Calculated properties

calcium palladium tin oxide (Ca16Pd3SnO24) (R-3, rhombohedral) was studied in r²SCAN, where its calculated band gap equals 2.38 eV. Within r²SCAN, indium sulfide (In3S5) (P-1, triclinic) is found to have a calculated band gap of 0.74 eV. Experimentally, LiNbO3 (R3c) has a band gap of 4.0 eV (approximate value). Within HSE06, ilmenite-type LiNbO3 (R-3) is found to have a calculated band gap of 5.50 eV. yttrium magnesium chromium oxide (Y2MgCrO6) (P21/c, monoclinic) was studied in PBE, where its calculated band gap equals 0.00 eV.